[PBEsol] α-cristobalite SiO2(101) surface with 4.9 single silanol groups per nm², band of the symmetric C-H stretch of CH2 bonded to C and O (one mode per cell) at the reacting site after the step O-H* + SiMe3(OEt) → O-SiMe2(OEt)* + CH4, 1.6 nm² cell (remark: the product may have lower forms): bond length averaged over the stretching bonds = 1.108 Å
[PBEsol] O/Ru(0001) at θ = 1/4 ML, hcp hollow sites, (2×2), band of the antisymmetric Ru-O stretch of O bonded to Al and three Ru (one mode per cell) at the reacting site after the step AlMe3 → AlMe2* + Me*, 1.0 nm² cell (remark: the product may have lower forms): bond length averaged over the stretching bonds = 2.107 Å